First-principles data

scalar-relativistic CCSD(T) run on an isolated pair of neutral Mg and W atoms, lowest electronic state found, relative to the separate atoms (remark: not checked against measurements; lacks spin-orbit coupling, which matters here) finished: pair potential V(r) at r = 1 Å = 108.4 eV, pair potential V(r) at r = 1.1 Å = 72.19 eV, pair potential V(r) at r = 1.2 Å = 47.61 eV, pair potential V(r) at r = 1.3 Å = 31.57 eV, pair potential V(r) at r = 1.4 Å = 21.49 eV, pair potential V(r) at r = 1.5 Å = 15.08 eV
r²SCAN with half a core hole run on amorphous InGaZnO4 of low density (5.53 g/cm³), O atom (neighbours Ga at 1.85 Å (which has 3 O), Zn at 1.94 Å (4 O), In at 2.12 Å (6 O); 2.89 Å from the defect) at an O vacancy (charge 0; the missing O was bonded to 1 In, 1 Ga and 1 Zn; nearest metals Ga at 1.6 Å, In at 1.8 Å, Zn at 1.9 Å, Zn at 3.1 Å and Zn at 3.1 Å), 1 eV broadening, energy scale calibrated to ZnO's measured peak (remark: not checked against measurements; a learned potential made the glass; includes a lasting rearrangement of the glass) finished: O K-edge σ_abs at peak 1 of 4 = 0.70 Mb, σ_abs at O K-edge peak 2 of 4 = 1.00 Mb, O K-edge XANES peak cross-section (peak 3 of 4) = 0.87 Mb, peak absorption cross section σ_peak at the oxygen K edge (4th peak out of 4) = 0.49 Mb
DFT-HSE06 run on monoclinic HfO₂, pair made of a Nb-on-Hf substitution and an O monovacancy, on O bonded to 3 Hf at 2.08 Å on average, magnetization 0 μB per cell at charge +3 and 1 μB per cell at charge +2 (remark: the pair isn't bound at some charges; the host also self-traps holes; such barriers missed their lab check, and real ones can be far lower) finished: classical hole-capture energy barrier from the crossing of the configuration-coordinate curves, initial charge +2 = 1.07 eV, nonradiative hole capture barrier in the Marcus approximation, charge state +2 before capture = 0.86 eV
r²SCAN-D4//ωB97X-D3(BJ) run on the gas-phase dissociative electron attachment e⁻ + Al(MeCp)Me → Al(MeCp) + CH3⁻ (remark: not checked against measurements) finished: thermochemical threshold at 0 K = 1.28 eV
rev-vdW-DF2 run on adlayer of CH₃C on Si-terminated PtSi(011) (axes b < a < c), slab cell with a surface area of 1.58 nm² (remark: the surface itself rearranges; at best metastable in rev-vdW-DF2; lies above a mixture of thinner and denser layers in rev-vdW-DF2; may be far too high, as forms that rebuild the surface were set aside) finished: WF at 6.3 per nm² = 3.73 eV, average net Bader charge on each adsorbate at 6.3 nm^-2 = -1.22 e
r²SCAN+rVV10 run on polar orthorhombic (Pca21) Hf0.5Zr0.5O2 with Gd on 6.25% of the cation sites and compensating vacancies on 1.56% of the O sites, (001) film at +1% biaxial strain, one quasi-random Hf15Zr15Gd2O63 cell, uniform polarization reversal with oxygen crossing the cation planes, through Pbcm (remark: this method missed its lab check; real films switch at far lower fields) finished: theoretical intrinsic coercivity from the steepest slope of the polarization-reversal path, forward = 16.6 MV/cm, intrinsic switching field from the maximum slope of the energy path, backward = 15.9 MV/cm
DFT-HSE06 run on interstitial H near the interface of pseudomorphic Si₀.₅Ge₀.₅ on Si(001), Si₀.₅Ge₀.₅, 4.2 Å from interface 1, bonding to Si: 2 at charge +1, 1 at charge -1 (remark: one site in one model; a metastable level; this method missed its lab check) finished: +1/0 trap level above the Si₀.₅Ge₀.₅ valence band edge = 0.46 eV, trap depth below the Si₀.₅Ge₀.₅ conduction band edge, +1/0 transition = 0.28 eV, thermodynamic charge-state transition energy (+1/0) from the top of the silicon valence band = 0.97 eV, E_CBM(Si) − ε(+1/0) = 0.15 eV, 0/-1 trap level above the Si₀.₅Ge₀.₅ valence band edge = 0.05 eV, trap depth below the Si₀.₅Ge₀.₅ conduction band edge, 0/-1 transition = 0.69 eV
ωB97X-D3(BJ) run on gaseous ZrBr2, name: zirconium dibromide finished: Hirshfeld charge on Zr = 0.43 e, partial charge per Br atom (Hirshfeld) = -0.22 e, net Hirshfeld spin population at the Zr site = 1.93, Hirshfeld spin on each Br = 0.04
rev-vdW-DF2//r²SCAN+rVV10 run on clean Ru(0001) surface after uptake of 7.9 Br atoms/nm², reaction HBr(g) → Br(surface) + 1/2 H2(g), 0.76 nm² slab cell (remark: r2SCAN+rVV10 missed its lab check) finished: integral reaction energy at this coverage, averaged from zero coverage = -1.57 eV
r²SCAN+rVV10 run on wurtzite AlN with Ga on 50% of the cation sites, stress-free, one quasi-random Al24Ga24N48 cell, uniform polarization reversal through the layered hexagonal structure (remark: this method missed its lab check; real films switch at far lower fields) finished: theoretical intrinsic coercivity from the steepest slope of the polarization-reversal path, forward = 42.0 MV/cm, intrinsic switching field from the maximum slope of the energy path, backward = 42.0 MV/cm
HSE06 on r²SCAN+rVV10 geometries run on isolated slab with 6 metal-atom layers built from bulk P42/nmc ZrO₂ in the (001) orientation, orientation given for a 3.6 × 3.6 × 5.2 Å bulk cell, each surface with 2 NH in place of 2 O per 26 Å² (remark: not checked against measurements) finished: surface energy γ (mean of both faces, relative to the crystal and free NH3 and H2O at 0 K) = 2.61 J m⁻², energy with respect to the bulk monoclinic (P21/c) phase and isolated NH₃ and H₂O molecules at 0 K = 797.8 meV per cation, E(parent bulk) − E(monoclinic P21/c bulk) = 95.3 meV per cation, substitution energy relative to the clean slab, per O replaced by NH, with NH₃ as reactant and H₂O as by-product (negative if exothermic) = 1.081 eV
B2GP-PLYP-D3(BJ)//ωB97X-D3(BJ) run on gas-phase dissociation NMe2Pr → (CH3)2NCH2CH2 + CH3, parent molecule: N,N-dimethylpropylamine (remark: not checked against measurements) finished: dissociation energy at 0 K = 3.67 eV